Relaxed structures from a DFT study of interstitial O near the interface of Al2O3 on As-terminated In0.5Ga0.5As(001)

They can include metastable forms and reference structures, such as a clean host or a free molecule. Learned potentials proposed many of the starting structures, and made any amorphous part.

A periodic cell (Al58As56Ga24H4In24O82, charge -1, net moment 1 μB), relaxed in r2SCAN:
248
Lattice="11.849 0 0 0 11.7451 0 -0.5169 -0.4714 31.2563" pbc="T T T"
As 7.943 2.077 0.186
As 4.159 4.727 0.212
As 0.897 0.73 0.252
As 0.677 6.534 0.33
As 8.122 7.81 0.257
As 10.654 4.868 0.363
H 5.256 5.769 0.367
As 9.639 9.752 0.618
As 3.457 9.381 0.691
In 11.809 2.806 1.544
In 5.798 8.762 1.572
Ga 2.647 11.512 1.629
Ga 8.543 0.048 1.723
In 5.749 2.981 1.661
Ga 2.597 5.785 1.824
Ga 9.048 5.976 1.845
In 11.765 8.611 1.797
As 4.129 1.358 3.007
As 10.097 1.436 3.095
As 7.417 4.459 3.093
As 4.188 7.217 3.163
As 7.278 10.228 3.197
As 1.433 4.184 3.261
As 1.393 10.156 3.302
As 10.179 7.356 3.474
In 5.689 -0.02 4.633
Ga 2.873 2.805 4.645
Ga 8.721 2.887 4.567
In 11.609 -0.069 4.651
In 5.743 5.768 4.667
Ga 2.838 8.687 4.662
Ga 8.693 8.813 4.743
In 11.745 5.709 4.753
As 1.449 1.372 6.093
As 7.359 1.423 6.075
As 10.057 4.292 6.146
As 7.319 7.289 6.132
As 4.16 10.21 6.129
As 4.198 4.269 6.151
As 1.488 7.238 6.158
As 10.068 10.243 6.194
Ga 2.806 -0.062 7.587
Ga 8.715 -0.019 7.602
In 5.806 2.85 7.628
In 11.712 2.844 7.593
Ga 2.835 5.771 7.599
Ga 8.705 5.822 7.58
In 11.712 8.729 7.598
In 5.763 8.765 7.632
As 4.186 1.392 9.081
As 10.101 1.404 9.078
As 1.457 4.329 9.064
As 7.366 4.366 9.084
As 4.176 7.249 9.066
As 10.084 7.272 9.055
As 1.448 10.239 9.051
As 7.372 10.256 9.077
Ga 2.838 2.887 10.541
Ga 8.755 2.902 10.526
In 11.663 5.771 10.519
Ga 2.824 8.766 10.483
Ga 8.746 8.781 10.531
In -0.127 -0.047 10.558
In 5.82 -0.016 10.586
In 5.736 5.789 10.583
As 1.376 7.346 11.889
As 1.477 1.444 12.016
As 10.145 4.265 12.044
As 7.372 7.285 11.967
As 4.232 10.186 11.954
As 10.118 10.255 12.023
As 7.394 1.513 12.055
As 4.155 4.321 12.092
Ga 2.87 -0.084 13.374
Ga 8.707 5.761 13.385
Ga 2.713 5.936 13.355
Ga 8.839 0.09 13.484
In -0.173 8.73 13.496
In 5.857 8.79 13.495
In -0.079 2.843 13.615
In 5.779 2.885 13.658
As 4.135 7.295 14.792
As 1.468 10.293 14.802
As 9.961 7.232 14.854
As 7.543 10.315 14.86
As 4.203 1.251 14.973
As 1.315 4.643 14.969
As 7.42 4.434 15.05
As 10.226 1.411 15.193
Ga 2.933 8.914 16.229
In 5.607 5.819 16.435
Ga 8.826 8.823 16.35
In 5.784 11.491 16.354
Ga 8.785 2.981 16.537
In 11.469 5.921 16.508
In -0.008 -0.228 16.637
As 3.239 4.438 16.606
Ga 3.193 2.045 17.179
As 0.84 8.021 17.487
As 6.647 8.018 17.521
H 8.419 0.418 17.803
As 7.312 1.449 17.794
As 10.708 9.477 17.934
As 4.7 9.634 17.863
As 2.16 0.106 18.102
As 10.096 4.503 18.285
H 1.169 7.723 18.936
O 3.927 2.744 19.013
Al 3.121 4.279 18.986
O 9.594 11.418 19.729
O 1.512 4.515 19.79
O 6.926 5.863 19.807
O -0.016 1.85 19.883
Al -0.063 3.644 19.926
Al 6.925 7.798 19.929
Al 8.681 5.673 19.978
O 6.912 9.567 20.231
Al 1.499 0.884 20.3
Al 7.393 1.741 20.257
O 3.896 5.236 20.313
O 4.575 0.343 20.364
Al 10.361 1.021 20.414
O 8.773 7.45 20.438
O 9.099 2.3 20.479
Al 8.31 10.61 20.503
Al 4.318 2.008 20.593
O 6.055 2.808 20.703
Al 5.621 10.802 20.686
Al 5.519 5.683 20.84
O 7.154 0.124 20.978
Al 2.218 5.699 21.067
O 5.476 7.449 21.127
O 2.509 2.054 21.195
O 0.799 -0.293 21.359
O 2.615 7.42 21.435
O 8.803 4.862 21.577
O 11.203 3.642 21.662
O 0.473 6.092 21.744
Al 9.733 8.184 21.781
O 11.468 8.628 21.891
O 9.11 9.862 21.916
Al 9.345 3.211 22.038
Al 4.12 8.234 22.027
O 4.683 9.968 22.025
O 10.393 0.827 22.246
O 6.26 5.062 22.387
Al 1.042 7.632 22.442
Al 0.503 10.158 22.406
O 4.452 2.637 22.545
Al 6.145 3.245 22.46
O 2.307 4.708 22.525
O 7.774 2.44 22.627
Al 2.712 3.018 22.717
Al 0.439 4.639 22.8
Al 7.928 5.718 22.88
O 9.044 7.115 23.048
O 1.856 9.274 23.04
Al 9.712 11.079 23.032
Al 11.413 1.908 23.262
O 1.025 2.89 23.423
Al 4.738 10.927 23.579
O 4.027 7.657 23.749
O 5.869 0.671 23.802
O 10.055 2.914 23.771
O 11.215 10.558 23.779
O 8.425 -0.106 24.041
Al 7.454 1.41 24.042
O 3.484 0.474 24.127
O 1.132 7.274 24.204
O 8.332 4.746 24.342
O 6.061 9.898 24.347
Al 4.626 1.901 24.426
O 6.141 3.125 24.354
O -0.381 5.09 24.4
O 6.946 6.703 24.521
Al 2.502 8.523 24.587
O 0.233 1.127 24.701
O 3.152 3.13 24.676
Al 8.665 7.458 24.778
O 8.89 9.14 24.834
Al 5.225 7.065 24.874
O 3.7 9.914 24.852
Al 7.658 10.286 24.941
Al 9.95 4.271 24.952
Al 6.628 4.732 25.06
Al 1.513 2.297 25.259
O 4.924 5.365 25.287
Al -0.157 11.314 25.299
Al 0.658 6.114 25.453
Al 2.965 -0.364 25.681
O 7.9 1.623 25.808
Al 3.461 4.499 25.818
O 1.307 10.594 25.902
O 2.307 5.765 26.022
O 9.632 6.695 25.993
Al 5.256 9.788 25.98
O 4.923 1.897 26.264
O 10.423 0.127 26.449
O 2.411 1.181 26.367
O 0.874 3.452 26.359
O 5.229 8.037 26.359
O 2.204 8.32 26.36
O 9.817 3.434 26.504
Al 9.49 1.666 26.636
O 6.998 10.226 26.584
Al 6.536 2.365 26.678
O 6.794 4.137 26.714
O 4.347 11.017 26.904
O 0.207 6.643 27.168
O 11.105 9.231 27.241
Al 10.321 7.615 27.337
Al 1.109 9.46 27.359
Al 3.506 1.938 27.548
O 3.482 3.752 27.465
Al 2.156 6.895 27.533
Al 10.659 10.845 27.935
Al 1.078 3.534 28.07
Al 5.165 7.579 28.09
O 8.513 8.371 28.164
Al 7.712 9.948 28.169
O 6.896 1.976 28.344
Al 6.73 4.833 28.324
O 3.832 6.449 28.268
O 9.379 1.888 28.417
Al 9.669 3.681 28.356
O 0.491 11.049 28.394
O 6.578 6.581 28.463
O 9.048 11.069 28.609
O 1.868 2.051 28.714
O 11.33 4.105 28.699
O 1.72 5.189 28.71
O 1.773 8.386 28.704
Al 4.756 11.142 28.658
O 8.416 4.872 28.794
O 4.687 9.103 28.846
O 4.477 1.26 28.91
O 10.237 6.747 28.907
Al 3.605 4.798 28.97
O 6.574 11.078 29.008
Al -0.065 5.818 29.055
Al 8.398 6.818 29.131
Al 7.975 0.748 29.152
O 5.419 4.045 29.19
O 2.986 10.991 29.243
Al 1.558 0.386 29.389
Al 5.701 2.304 29.642
Al 3.039 9.238 29.633
H 9.499 9.502 30.432

A periodic cell (Al58As56Ga24H4In24O82, charge -1, net moment 1 μB), relaxed in r2SCAN:
248
Lattice="11.849 0 0 0 11.7451 0 -0.5169 -0.4714 31.2563" pbc="T T T"
As 7.97 2.086 0.196
As 4.16 4.731 0.242
As 0.87 0.686 0.265
As 8.098 7.785 0.289
As 10.619 4.843 0.403
As 0.644 6.511 0.369
H 5.253 5.765 0.457
As 9.612 9.731 0.629
As 3.435 9.335 0.687
In 11.782 2.764 1.544
In 5.738 2.939 1.63
In 5.779 8.732 1.562
Ga 2.62 11.46 1.63
Ga 8.52 0.023 1.706
Ga 2.568 5.752 1.835
In 11.729 8.578 1.809
Ga 9.018 5.94 1.875
As 4.116 1.31 2.984
As 10.072 1.388 3.098
As 7.385 4.404 3.1
As 4.166 7.177 3.165
As 7.258 10.189 3.194
As 1.416 4.127 3.261
As 1.372 10.102 3.308
As 10.152 7.322 3.493
Ga 2.854 2.731 4.62
Ga 8.687 2.826 4.553
In 11.572 11.611 4.634
In 5.655 11.668 4.609
In 11.716 5.647 4.728
In 5.705 5.702 4.654
Ga 2.809 8.623 4.653
Ga 8.654 8.761 4.737
As 1.435 1.283 6.071
As 7.33 1.347 6.061
As 4.175 4.182 6.137
As 10.036 4.221 6.125
As 1.464 7.158 6.144
As 7.295 7.211 6.117
As 4.14 10.137 6.11
As 10.043 10.171 6.186
In 11.695 2.76 7.538
Ga 8.684 5.739 7.548
Ga 8.679 -0.102 7.57
In 5.769 2.751 7.61
Ga 2.81 5.676 7.563
In 11.678 8.638 7.569
In 5.735 8.682 7.596
Ga 2.771 11.574 7.561
As 10.091 1.309 9.02
As 1.435 4.231 9.026
As 7.346 4.271 9.043
As 4.16 7.147 9.024
As 10.059 7.177 9.039
As 1.431 10.111 9.04
As 7.355 10.149 9.049
As 4.158 1.262 9.055
Ga 8.741 2.794 10.441
Ga 2.803 2.76 10.472
In 5.735 5.709 10.53
In 11.648 5.671 10.476
Ga 2.797 8.606 10.459
Ga 8.716 8.674 10.507
In -0.171 11.578 10.493
In 5.77 11.571 10.551
As 1.412 1.341 11.944
As 7.403 1.362 11.94
As 1.398 7.159 11.906
As 4.213 9.995 11.942
As 4.169 4.178 11.986
As 10.089 4.174 11.966
As 7.343 7.19 11.97
As 10.113 10.121 11.991
Ga 2.844 -0.189 13.229
Ga 2.72 5.655 13.332
Ga 8.715 5.677 13.35
Ga 8.78 -0.066 13.404
In -0.162 8.59 13.444
In -0.186 2.738 13.51
In 5.857 2.792 13.491
In 5.786 8.593 13.561
As 4.226 1.165 14.718
As 1.512 10.166 14.733
As 4.074 6.986 14.848
As 10.031 7.074 14.841
As 7.484 10.209 14.838
As 1.33 4.329 14.926
As 7.434 4.321 14.988
As 10.097 1.316 15.08
Ga 2.754 2.675 16.017
Ga 2.942 8.743 16.157
Ga 8.818 8.686 16.278
In 5.787 -0.239 16.36
In -0.248 11.308 16.376
In 5.699 5.653 16.466
In 11.554 5.744 16.523
Ga 8.723 2.876 16.554
As 1.88 0.832 17.33
As 0.837 7.934 17.453
As 6.672 7.884 17.514
As 4.432 3.48 17.56
As 4.74 9.45 17.709
As 7.266 1.451 17.904
As 10.688 9.389 17.902
H 8.378 0.416 17.972
As 10.105 4.476 18.319
Al 3.86 1.241 18.77
H 1.174 7.68 18.907
Al 3.14 3.828 19.521
O 4.674 0.06 19.636
O 9.593 -0.264 19.717
O 1.528 4.537 19.84
O 7.02 5.889 19.803
O 0.029 1.909 19.871
O 2.852 2.104 19.962
Al -0.053 3.709 20.006
Al 8.758 5.732 20.039
Al 6.93 7.797 19.991
O 6.933 9.619 20.192
Al 10.366 1.102 20.374
Al 7.329 2.01 20.515
O 9.121 2.389 20.49
O 3.926 5.124 20.462
O 8.805 7.521 20.465
Al 8.281 10.736 20.518
Al 5.641 10.84 20.632
Al 1.483 1.16 20.696
O 6.136 3.343 20.713
Al 5.655 5.411 20.822
O 7.057 0.248 20.95
O 0.993 11.287 21.009
Al 2.255 5.759 21.094
O 5.514 7.384 21.099
O 2.651 7.483 21.413
O 8.875 4.921 21.633
O 0.48 6.195 21.728
O 11.282 3.698 21.758
Al 9.726 8.302 21.826
O 11.472 8.714 21.87
O 9.114 9.998 21.918
Al 4.198 8.232 21.991
O 4.692 10.067 21.977
Al 9.384 3.242 22.094
O 10.551 0.935 22.174
O 1.523 1.936 22.241
Al 0.559 10.247 22.294
Al 1.062 7.729 22.423
O 7.689 2.45 22.511
Al 5.995 3.338 22.52
O 2.276 4.78 22.545
O 6.296 5.155 22.54
O 4.335 2.747 22.761
Al 0.423 4.862 22.931
Al 7.973 5.778 22.926
Al 2.611 3.148 23.041
O 1.858 9.345 23.032
Al 9.788 11.252 22.99
Al -0.123 2.148 23.134
O 9.025 7.221 23.079
Al 4.747 10.981 23.6
O 4.07 7.728 23.731
O 11.294 10.683 23.693
O 5.878 0.722 23.81
O 10.078 2.916 23.767
O 8.456 0.011 23.986
Al 7.443 1.511 24.039
O 0.886 3.438 23.956
O 3.513 0.504 24.198
O 1.186 7.301 24.177
O 6.079 9.95 24.332
O 6.223 3.145 24.406
O 8.352 4.793 24.367
Al 4.612 1.944 24.462
O 11.287 5.385 24.453
O 0.382 1.233 24.619
O 6.973 6.774 24.61
Al 2.522 8.587 24.569
Al 8.668 7.573 24.825
O 8.921 9.258 24.813
O 3.118 3.174 24.866
Al 9.962 4.285 24.933
Al 5.244 7.128 24.883
O 3.715 9.957 24.875
Al 7.682 10.396 24.895
Al 6.645 4.812 25.061
Al -0.077 -0.296 25.211
O 4.916 5.427 25.298
Al 1.432 2.433 25.453
Al 0.611 6.251 25.502
Al 2.972 -0.296 25.725
O 7.926 1.668 25.818
Al 3.468 4.589 25.903
O 1.314 10.655 25.897
Al 5.279 9.849 25.979
O 2.242 5.79 26.084
O 9.565 6.866 26.108
O 4.942 1.94 26.3
O 2.166 8.356 26.341
O 10.506 0.239 26.395
O 5.223 8.101 26.374
O 2.401 1.229 26.477
O 9.809 3.518 26.514
Al 9.53 1.745 26.611
O 0.753 3.445 26.631
O 7.024 10.3 26.555
Al 6.559 2.44 26.662
O 6.789 4.215 26.724
O 4.359 11.051 26.934
O 0.195 6.727 27.254
O 11.11 9.321 27.281
Al 1.108 9.529 27.348
Al 10.265 7.753 27.43
O 3.522 3.823 27.532
Al 3.534 2.011 27.588
Al 2.146 6.964 27.559
Al 10.706 10.967 27.893
Al 5.17 7.642 28.101
Al 7.736 10.038 28.143
O 8.508 8.459 28.233
O 6.929 2.074 28.345
Al 1.043 3.572 28.293
Al 9.67 3.753 28.348
Al 6.735 4.894 28.334
O 3.828 6.515 28.287
O 9.414 1.952 28.406
O 0.531 11.137 28.394
O 6.58 6.644 28.477
O 9.082 11.158 28.557
O 1.801 8.476 28.699
Al 4.785 11.206 28.675
O 11.287 4.195 28.837
O 8.42 4.939 28.812
O 1.72 5.244 28.813
O 4.516 1.319 28.935
O 1.913 2.121 28.874
O 4.719 9.16 28.883
Al 3.608 4.869 29.017
O 10.221 6.847 28.985
O 6.607 11.158 28.995
Al 8.012 0.828 29.117
Al -0.082 5.915 29.067
O 5.447 4.121 29.247
Al 8.38 6.872 29.153
O 3.032 11.056 29.314
Al 1.591 0.43 29.43
Al 5.736 2.373 29.643
Al 3.067 9.296 29.646
H 9.465 9.482 30.442

A periodic cell (Al58As56Ga24H4In24O82, charge -2), relaxed in r2SCAN:
248
Lattice="11.849 0 0 0 11.7451 0 -0.5169 -0.4714 31.2563" pbc="T T T"
As 7.958 2.077 0.178
As 4.152 4.719 0.199
As 0.889 0.715 0.256
As 0.665 6.518 0.336
As 8.111 7.793 0.265
As 10.64 4.853 0.373
H 5.248 5.759 0.374
As 9.628 9.74 0.611
As 3.45 9.356 0.676
In 11.801 2.79 1.548
In 5.747 2.964 1.643
In 5.792 8.747 1.565
Ga 2.64 11.485 1.622
Ga 8.538 0.035 1.714
Ga 2.59 5.764 1.822
In 11.754 8.594 1.792
Ga 9.041 5.96 1.853
As 4.131 1.333 2.991
As 10.092 1.413 3.095
As 7.41 4.436 3.089
As 4.186 7.194 3.158
As 7.273 10.21 3.194
As 1.435 4.157 3.263
As 1.389 10.13 3.297
As 10.174 7.34 3.476
In 5.682 -0.043 4.629
Ga 2.876 2.766 4.64
Ga 8.714 2.862 4.563
In 11.605 11.648 4.647
In 5.74 5.742 4.664
In 11.744 5.685 4.748
Ga 2.834 8.658 4.657
Ga 8.685 8.788 4.743
As 1.457 1.324 6.092
As 7.355 1.395 6.069
As 4.207 4.225 6.14
As 10.058 4.26 6.136
As 7.32 7.255 6.131
As 4.159 10.175 6.122
As 1.491 7.207 6.154
As 10.07 10.21 6.188
Ga 8.712 -0.053 7.588
In 5.806 2.81 7.639
In 11.718 2.807 7.575
Ga 2.845 5.726 7.581
Ga 8.713 5.786 7.581
In 5.762 8.732 7.628
In 11.71 8.693 7.6
Ga 2.8 11.62 7.601
As 10.115 1.355 9.05
As 1.461 4.295 9.036
As 4.187 7.194 9.049
As 4.185 1.336 9.075
As 7.38 4.325 9.082
As 10.089 7.236 9.059
As 1.455 10.16 9.08
As 7.383 10.215 9.062
Ga 2.825 2.84 10.513
Ga 8.783 2.851 10.505
In -0.157 5.744 10.513
Ga 2.819 8.641 10.517
Ga 8.75 8.749 10.54
In -0.138 -0.102 10.553
In 5.814 -0.087 10.581
In 5.768 5.774 10.583
As 4.243 10.078 11.933
As 1.444 1.424 11.979
As 7.429 1.439 11.999
As 10.164 4.235 12.002
As 4.173 4.271 12.034
As 1.415 7.205 11.984
As 7.394 7.262 11.993
As 10.139 10.185 12.038
Ga 2.866 -0.137 13.26
Ga 8.786 5.749 13.379
Ga 8.833 0.022 13.479
In 5.844 2.872 13.543
Ga 2.729 5.707 13.475
In -0.14 8.665 13.533
In -0.1 2.843 13.612
In 5.825 8.698 13.555
As 4.218 1.235 14.75
As 1.49 10.301 14.77
As 10.1 7.095 14.927
As 4.06 7.211 14.866
As 7.499 10.287 14.87
As 7.389 4.484 14.951
As 10.177 1.402 15.138
As 1.503 4.252 15.141
Ga 8.865 8.779 16.295
Ga 2.912 8.933 16.251
In 5.724 -0.171 16.357
Ga 2.928 2.496 16.44
Ga 8.702 3.017 16.437
In 5.593 5.81 16.456
In 0.024 -0.154 16.593
In -0.099 5.775 16.609
As 6.665 7.998 17.532
As 0.851 8.054 17.496
As 4.785 3.614 17.553
H 8.526 0.386 17.7
As 7.395 1.401 17.749
As 4.736 9.647 17.841
As 2.195 0.582 17.856
As 10.722 9.519 17.858
As 9.956 4.588 18.171
H 1.192 7.849 18.95
Al 3.201 4.219 19.182
O 1.726 5.103 19.349
O 9.557 11.405 19.724
O -0.118 1.711 19.755
Al 10.757 3.141 19.921
O 6.961 5.905 19.873
Al 8.707 5.71 20.028
Al 6.942 7.826 19.958
O 2.982 2.664 20.083
Al 1.644 1.376 20.171
Al 7.524 1.771 20.198
O 6.897 9.599 20.24
O 4.497 0.371 20.37
Al 10.962 0.275 20.459
O 9.137 2.497 20.466
O 4.015 5.211 20.464
O 8.788 7.495 20.466
Al 8.282 10.642 20.537
Al 5.588 10.831 20.65
Al 4.496 2.026 20.687
O 6.118 2.791 20.696
O 7.125 0.18 20.928
Al 5.566 5.738 20.916
Al 2.175 5.792 20.895
O 0.565 11.156 20.918
O 5.511 7.502 21.177
O 2.602 7.474 21.422
O 8.881 4.872 21.622
O 11.181 3.527 21.674
O 0.404 6.16 21.694
Al 9.71 8.217 21.833
O 11.432 8.627 21.921
O 1.522 1.732 21.957
Al 4.109 8.263 22.019
O 9.096 9.911 21.953
O 4.666 10.009 22.01
O 10.491 0.789 22.17
Al 9.343 3.151 22.164
O 2.191 4.658 22.267
Al 0.478 10.153 22.324
O 6.31 5.059 22.427
Al 1.027 7.647 22.419
O 4.332 2.602 22.457
Al 6.117 3.25 22.471
O 7.755 2.433 22.641
Al 0.375 4.725 22.729
Al 2.543 3.034 22.756
Al 7.979 5.703 22.901
Al -0.107 1.984 22.963
O 1.844 9.333 23.013
Al 9.744 11.15 23.042
O 9.007 7.147 23.086
Al 4.727 10.948 23.574
O 0.923 3.286 23.733
O 4.022 7.691 23.742
O 11.243 10.571 23.749
O 5.861 0.707 23.766
O 10.12 2.799 23.788
O 8.429 -0.088 24.047
Al 7.451 1.403 24.044
O 3.507 0.479 24.149
O 1.146 7.297 24.179
O 6.061 3.162 24.32
O 8.334 4.707 24.344
O 6.049 9.929 24.339
Al 4.596 1.913 24.436
O 11.319 5.252 24.361
O 0.442 1.125 24.491
O 6.936 6.69 24.572
Al 2.485 8.561 24.563
O 3.16 3.15 24.663
Al 8.64 7.477 24.821
Al 9.975 4.199 24.892
Al 5.211 7.092 24.874
O 8.878 9.158 24.855
O 3.687 9.934 24.857
Al 7.65 10.3 24.931
Al 6.605 4.763 25.035
Al -0.077 -0.331 25.199
Al 1.454 2.384 25.283
O 4.891 5.399 25.283
Al 0.595 6.154 25.426
Al 2.953 -0.321 25.684
O 7.883 1.655 25.8
Al 3.439 4.527 25.806
O 1.309 10.628 25.903
O 2.24 5.754 26.01
Al 5.236 9.818 25.973
O 9.555 6.763 26.084
O 4.922 1.907 26.266
O 2.177 8.334 26.337
O 10.508 0.227 26.372
O 2.396 1.231 26.375
O 5.213 8.068 26.355
O 0.79 3.439 26.456
O 9.802 3.476 26.493
Al 9.503 1.713 26.585
O 6.979 10.253 26.573
Al 6.526 2.391 26.682
O 6.766 4.161 26.693
O 4.331 11.041 26.912
O 0.183 6.677 27.179
O 11.095 9.274 27.245
Al 1.096 9.488 27.338
Al 10.292 7.677 27.375
Al 3.497 1.969 27.548
O 3.48 3.78 27.453
Al 2.125 6.915 27.506
Al 10.679 10.918 27.861
Al 1.041 3.543 28.141
Al 5.148 7.604 28.079
O 3.809 6.475 28.245
O 8.494 8.416 28.21
Al 7.709 9.989 28.152
O 6.897 2.024 28.347
Al 9.653 3.716 28.323
Al 6.716 4.861 28.301
O 9.38 1.918 28.379
O 0.495 11.094 28.383
O 6.561 6.607 28.454
O 9.055 11.123 28.523
O 11.295 4.14 28.744
O 1.704 5.203 28.727
O 1.768 8.421 28.686
Al 4.757 11.172 28.658
O 1.875 2.079 28.762
O 8.401 4.9 28.783
O 4.686 9.127 28.848
O 4.479 1.29 28.907
O 10.223 6.792 28.94
Al 3.589 4.825 28.953
Al -0.083 5.856 29.046
O 6.58 11.118 28.998
Al 7.991 0.789 29.117
Al 8.379 6.84 29.129
O 5.41 4.079 29.184
O 2.995 11.018 29.268
Al 1.56 0.403 29.398
Al 5.696 2.338 29.641
Al 3.036 9.258 29.623
H 9.477 9.497 30.423

A periodic cell (Al58As56Ga24H4In24O82), relaxed in HSE06:
248
Lattice="11.849 0 0 0 11.7451 0 -0.5169 -0.4714 31.2563" pbc="T T T"
As 0.938 0.751 0.242
As 7.942 2.08 0.221
As 4.167 4.727 0.209
As 8.129 7.751 0.275
As 10.681 4.869 0.396
H 5.267 5.764 0.373
As 0.689 6.53 0.472
As 9.608 9.705 0.642
As 3.482 9.37 0.66
In 5.817 8.744 1.549
In -0.02 2.789 1.556
Ga 2.681 11.505 1.605
Ga 8.537 0.026 1.734
In 5.741 2.971 1.674
Ga 2.644 5.752 1.885
Ga 9.032 5.961 1.864
In 11.721 8.639 1.862
As 4.141 1.339 3.017
As 10.106 1.417 3.095
As 7.409 4.436 3.109
As 4.214 7.22 3.174
As 7.27 10.202 3.204
As 1.437 4.154 3.288
As 1.415 10.162 3.296
As 10.175 7.32 3.505
In 5.687 -0.048 4.639
Ga 8.72 2.86 4.572
Ga 2.875 2.764 4.667
In 5.744 5.752 4.682
Ga 2.835 8.672 4.666
In 11.612 11.658 4.654
In 11.75 5.682 4.77
Ga 8.682 8.788 4.756
As 1.441 1.338 6.117
As 7.348 1.396 6.08
As 4.159 10.187 6.141
As 4.199 4.243 6.161
As 10.058 4.267 6.155
As 1.481 7.221 6.166
As 7.312 7.265 6.153
As 10.07 10.222 6.196
Ga 2.786 -0.113 7.608
Ga 8.701 -0.047 7.6
In 5.796 2.814 7.638
In 11.713 2.827 7.596
Ga 2.826 5.742 7.602
Ga 8.707 5.796 7.591
In 5.753 8.742 7.641
In 11.697 8.701 7.603
As 4.168 1.351 9.088
As 10.105 1.374 9.062
As 1.43 4.325 9.082
As 7.358 4.336 9.087
As 4.169 7.218 9.07
As 10.076 7.254 9.077
As 1.434 10.173 9.089
As 7.362 10.224 9.092
In -0.164 -0.095 10.543
Ga 2.813 2.855 10.524
Ga 8.766 2.871 10.5
Ga 2.797 8.671 10.525
In 5.767 -0.088 10.587
In 5.742 5.778 10.571
In 11.654 5.778 10.555
Ga 8.733 8.754 10.558
As 1.412 1.427 11.984
As 7.391 1.454 11.976
As 10.103 4.271 12.041
As 1.378 7.269 12.017
As 7.337 7.274 12.005
As 4.206 10.089 11.988
As 4.159 4.293 12.055
As 10.125 10.208 12.06
Ga 2.818 -0.111 13.286
Ga 8.766 0.03 13.443
Ga 2.698 5.754 13.449
Ga 8.692 5.774 13.415
In 5.869 2.909 13.523
In -0.134 2.85 13.574
In -0.14 8.745 13.584
In 5.783 8.683 13.586
As 4.278 1.222 14.727
As 4.042 7.174 14.929
As 10.036 7.167 14.905
As 7.462 10.288 14.875
As 1.498 10.369 14.915
As 10.073 1.45 15.077
As 1.429 4.327 15.079
As 7.326 4.492 15.056
Ga 3.05 2.718 16.163
Ga 8.831 8.815 16.319
Ga 2.885 8.868 16.31
In 5.737 -0.182 16.379
In -0.239 -0.135 16.525
Ga 8.706 3.039 16.506
In 11.551 5.771 16.548
In 5.52 5.767 16.592
As 0.772 8.01 17.495
As 6.616 8.005 17.533
H 8.481 0.404 17.734
As 1.678 1.335 17.755
As 7.348 1.415 17.763
As 4.585 3.593 17.804
As 10.695 9.536 17.924
As 4.742 9.626 17.875
As 10 4.46 18.26
O 1.269 3.034 18.409
H 1.102 7.777 18.951
Al 2.711 3.904 19.279
Al -0.001 3.557 19.716
O 6.856 5.89 19.832
O 9.5 11.402 19.768
O 1.337 4.852 19.876
Al 8.618 5.694 19.967
Al 6.877 7.81 19.953
O -0.042 1.738 20.1
Al 1.592 0.979 20.237
Al 7.418 1.712 20.211
O 6.853 9.573 20.244
O 4.409 0.372 20.285
O 8.76 7.466 20.401
Al 10.322 0.927 20.538
O 9.102 2.244 20.51
O 3.793 5.095 20.569
Al 8.229 10.617 20.588
Al 5.512 10.809 20.589
Al 4.444 2 20.733
O 2.67 2.472 20.698
O 6.061 2.782 20.687
O 7.018 0.138 20.93
Al 5.426 5.696 20.869
Al 2.158 5.824 21.112
O 5.409 7.469 21.106
O 1.242 -0.269 21.344
O 11.164 3.768 21.502
O 2.6 7.508 21.468
O 8.748 4.921 21.579
O 0.324 6.389 21.696
Al 9.816 8.204 21.69
O -0.351 8.866 21.91
O 9.071 9.818 21.92
Al 9.359 3.284 21.953
Al 4.115 8.286 22.045
O 4.665 10.023 22.012
O 10.493 0.611 22.304
O 6.242 5.09 22.393
Al 0.624 10.336 22.446
O 4.4 2.627 22.49
Al 6.164 3.293 22.452
Al 1.035 7.8 22.477
O 7.779 2.506 22.608
O 1.96 4.737 22.553
Al 0.148 4.911 22.576
Al 2.692 3.17 22.698
Al 7.916 5.831 22.91
O 9.218 7.127 22.997
O 1.886 9.336 23.118
Al 11.412 1.782 23.3
O 1.242 2.353 23.278
Al 9.715 10.776 23.264
O 10.095 2.934 23.615
Al 4.763 10.943 23.588
O 4.09 7.689 23.748
O 5.874 0.711 23.755
O 11.384 10.671 23.887
O 8.441 -0.027 24.016
Al 7.459 1.448 23.997
O 3.523 0.477 24.125
O 1.223 7.236 24.167
O 6.114 3.121 24.304
O 11.427 5.09 24.294
O 7.061 6.949 24.29
Al 4.618 1.912 24.423
O 8.32 4.788 24.359
O 6.096 9.958 24.369
O 9.003 9.384 24.548
O 3.207 3.258 24.601
Al 8.767 7.659 24.644
Al 2.557 8.508 24.608
Al 5.362 7.133 24.814
Al 9.955 4.21 24.853
O 3.74 9.933 24.871
O -0.037 1.377 24.997
Al 7.669 10.408 24.959
Al 6.672 4.623 25.078
Al 1.525 2.367 25.176
O 5.085 5.426 25.267
Al 0.818 5.952 25.341
Al -0.13 -0.299 25.429
Al 3.004 -0.325 25.679
O 7.888 1.636 25.791
Al 3.582 4.563 25.804
O 2.49 5.872 25.968
O 9.554 6.943 25.976
Al 5.283 9.81 25.996
O 1.345 10.722 25.983
O 0.994 3.695 26.199
O 2.44 1.284 26.269
O 4.921 1.958 26.251
O 5.308 8.053 26.335
O 9.862 3.402 26.418
O 2.225 8.414 26.364
O 10.319 0.018 26.5
Al 9.504 1.628 26.598
O 7.069 10.227 26.596
Al 6.542 2.32 26.725
O 6.821 4.081 26.729
O 0.297 6.63 26.925
O 4.398 11.09 26.882
Al 10.603 7.5 27.23
O 11.138 9.205 27.278
Al 1.126 9.524 27.375
Al 3.485 2 27.525
O 3.484 3.816 27.455
Al 2.142 6.949 27.484
Al 1.111 3.634 27.951
Al 10.603 10.777 27.994
Al 5.197 7.588 28.068
Al 9.685 3.685 28.266
Al 6.752 4.815 28.332
O 3.826 6.499 28.275
Al 7.653 10.001 28.259
O 9.355 1.916 28.362
O 6.878 1.991 28.39
O 6.579 6.547 28.442
O 8.353 8.453 28.406
O 0.433 11.083 28.411
O 1.825 2.095 28.596
O 11.346 4.08 28.643
Al 4.73 11.192 28.643
O 8.459 4.881 28.746
O 1.683 5.244 28.712
O 1.757 8.405 28.691
O 9.021 11.095 28.704
O 10.323 6.736 28.827
O 4.691 9.131 28.792
O 4.43 1.31 28.899
Al 3.607 4.857 28.971
O 6.522 11.158 29.018
Al 8.426 6.839 29.089
Al 7.979 0.79 29.184
O 5.417 4.063 29.196
O 2.954 11.007 29.177
Al 1.533 0.432 29.345
Al -0.096 5.706 29.316
Al 3.048 9.247 29.593
Al 5.662 2.323 29.667
H 9.488 9.442 30.464
